DFT results

| formula | symmetry | method | result |
|---|---|---|---|
| monoclinic thallium molybdate | C2 | r²SCAN shifted to the HSE06 gap | n at 589 nm along the indicatrix axis 17° from the crystallographic c axis 2.19; refractive index nb at 589 nm 2.19; principal refractive index at 589 nm (19° from a) 2.26 |
| rhombohedral RaSn(BO3)2 | R-3 | r²SCAN shifted to the HSE06 gap | refractive index for 589 nm light polarised normal to the c axis 1.75; refractive index nc at 589 nm 1.69 |
| monoclinic Sr2VO(AsO4)2 | Cc | r²SCAN+U shifted to the HSE06 gap | n at 589 nm along the indicatrix axis 19° from the crystallographic c axis 1.84; refractive index nb at 589 nm 1.85; principal refractive index at 589 nm (50° from a) 1.93 |
| Sr2CoMoO6 | P-1 | r²SCAN+U shifted to the HSE06 gap | refractive index at 589 nm for light polarized at 35° to b 2.48; n at 589 nm along the indicatrix axis 7° from the crystallographic c axis 2.49; principal refractive index at 589 nm (53° from a) 2.50 |
| monoclinic potassium lead zirconium sulfide K2PbZrS4 | P2/m | r²SCAN+rVV10 shifted to the HSE06 gap | refractive index (589 nm, nearly ⊥ ab plane) 2.46; refractive index nb at 589 nm 3.15; principal refractive index at 589 nm (3° from a) 3.38 |
| tetragonal SrPaO2N | I4/mcm | r²SCAN shifted to the HSE06 gap | refractive index for 589 nm light polarised normal to the c axis 2.09; refractive index nc at 589 nm 2.43 |
| rhombohedral lithium lanthanum neptunium oxide Li2LaNpO6 | R-3 | r²SCAN shifted to the HSE06 gap with spin–orbit coupling | refractive index for 589 nm light polarised normal to the c axis 2.14; refractive index nc at 589 nm 2.12 |
| Sr2BiH | P4/nmm | r²SCAN shifted to the HSE06 gap with spin–orbit coupling | refractive index for 589 nm light polarised normal to the c axis 3.78; refractive index nc at 589 nm 3.85 |
| monoclinic scandium gallium oxide ScGaO3 | C2/c | r²SCAN shifted to the HSE06 gap | refractive index for 589 nm light polarised parallel to the a-axis 1.89; refractive index nb at 589 nm 1.92; n(589 nm, E ⊥ ab) 1.96 |
| double perovskite Ca2AlNbO6 | - | r²SCAN shifted to the HSE06 gap | n at 589 nm along the indicatrix axis 5° from the crystallographic c axis 2.07; refractive index nb at 589 nm 2.08; n(589 nm) nearly ⊥ bc 2.09 |
| monoclinic Na4PbGe2S6 | C2 | r²SCAN shifted to the HSE06 gap with spin–orbit coupling | n(589 nm, E ⊥ ab) 2.45; refractive index nb at 589 nm 2.52; refractive index for 589 nm light polarised parallel to the a-axis 2.52 |
| orthorhombic cesium manganese telluride Cs2Mn3Te4 | Ibam | r²SCAN+rVV10 shifted to the HSE06 gap | refractive index for 589 nm light polarised parallel to the a-axis 2.51; refractive index nb at 589 nm 2.51; refractive index nc at 589 nm 2.43 |
| monoclinic rubidium carbodiimide | C2/m | r²SCAN shifted to the HSE06 gap | refractive index nb at 589 nm 1.58; principal refractive index at 589 nm (27° from a) 1.60; n at 589 nm along the indicatrix axis 45° from the crystallographic c axis 2.01 |
| trigonal Ba6Y2PtRu3O18 | P3m1 | r²SCAN shifted to the HSE06 gap | refractive index for 589 nm light polarised normal to the c axis 2.30; refractive index nc at 589 nm 3.01 |
| orthorhombic actinium scandium oxide AcScO3 | Imma | r²SCAN shifted to the HSE06 gap | refractive index for 589 nm light polarised parallel to the a-axis 2.07; refractive index nb at 589 nm 2.07; refractive index nc at 589 nm 2.10 |
| trigonal Tl3NpBr2F6 | P-3m1 | r²SCAN shifted to the HSE06 gap | refractive index for 589 nm light polarised normal to the c axis 2.03; refractive index nc at 589 nm 2.11 |
| rhombohedral indium molybdenum oxide In6MoO12 | R-3 | r²SCAN shifted to the HSE06 gap | refractive index for 589 nm light polarised normal to the c axis 2.34; refractive index nc at 589 nm 2.26 |
| tetragonal lanthanum copper telluride LaCuTe2 | P-42_1m | r²SCAN+rVV10 shifted to the HSE06 gap | refractive index for 589 nm light polarised normal to the c axis 3.80; refractive index nc at 589 nm 3.47 |
| rhombohedral lithium scandium titanium selenide Li3Sc3TiSe8 | R-3m | r²SCAN shifted to the HSE06 gap | refractive index for 589 nm light polarised normal to the c axis 3.31; refractive index nc at 589 nm 2.90 |
| Sr2Cr3O8 | P-1 | r²SCAN+U shifted to the HSE06 gap | n at 589 nm along the indicatrix axis 15° from the crystallographic c axis 2.13; principal refractive index at 589 nm (37° from a) 2.54; refractive index at 589 nm for light polarized at 43° to b 3.19 |
| orthorhombic rubidium nickel palladium sulfide Rb2NiPd2S4 | Fmmm | r²SCAN shifted to the HSE06 gap | refractive index for 589 nm light polarised parallel to the a-axis 2.84; refractive index nb at 589 nm 2.72; refractive index nc at 589 nm 2.80 |
| tetragonal K4H2S | I4_1/amd | r²SCAN+rVV10 shifted to the HSE06 gap | refractive index for 589 nm light polarised normal to the c axis 1.74; refractive index nc at 589 nm 1.70 |
| tetragonal BeCdSi2As4 | I-4 | r²SCAN shifted to the HSE06 gap | refractive index for 589 nm light polarised normal to the c axis 3.73; refractive index nc at 589 nm 3.90 |
| triclinic C24H42As2Br2Pd | P-1 | r²SCAN+rVV10 shifted to the HSE06 gap | refractive index at 589 nm for light polarized at 60° to b 1.78; principal refractive index at 589 nm (41° from a) 1.82; n at 589 nm along the indicatrix axis 26° from the crystallographic c axis 1.95 |
| Ba2MgSnS5 | Cmc21 | r²SCAN+rVV10 shifted to the HSE06 gap | refractive index for 589 nm light polarised parallel to the a-axis 2.51; refractive index nb at 589 nm 2.32; refractive index nc at 589 nm 2.60 |
| LiInUBr6 | P-31c | r²SCAN+U shifted to the HSE06 gap | refractive index for 589 nm light polarised normal to the c axis 2.03; refractive index nc at 589 nm 2.05 |
| monoclinic PbGaBrCl2 | P2_1/m | r²SCAN+rVV10 shifted to the HSE06 gap | refractive index nb at 589 nm 2.13; principal refractive index at 589 nm (39° from a) 2.14; n at 589 nm along the indicatrix axis 25° from the crystallographic c axis 2.17 |
| monoclinic yttrium nickel palladium oxide Y2NiPdO6 | C2/m | r²SCAN+U shifted to the HSE06 gap | refractive index nb at 589 nm 2.59; principal refractive index at 589 nm (4° from a) 2.61; refractive index (589 nm, nearly ⊥ ab plane) 2.69 |
| tetragonal actinium protactinium neptunium oxide AcPa2NpO8 | I-4m2 | r²SCAN shifted to the HSE06 gap | refractive index for 589 nm light polarised normal to the c axis 1.71; refractive index nc at 589 nm 1.81 |
| rhombohedral Cs2TlSbF6 | R3 | r²SCAN shifted to the HSE06 gap with spin–orbit coupling | refractive index for 589 nm light polarised normal to the c axis 1.72; refractive index nc at 589 nm 1.69 |
| monoclinic gallium plutonium chloride GaPuCl5 | C2/c | r²SCAN+rVV10 shifted to the HSE06 gap | refractive index at 589 nm normal to the bc plane 0.74; refractive index nb at 589 nm 2.09; refractive index nc at 589 nm 2.21 |
| Cs2LiVSe4 | Fddd | r²SCAN+rVV10 shifted to the HSE06 gap | refractive index for 589 nm light polarised parallel to the a-axis 2.98; refractive index nb at 589 nm 2.67; refractive index nc at 589 nm 2.55 |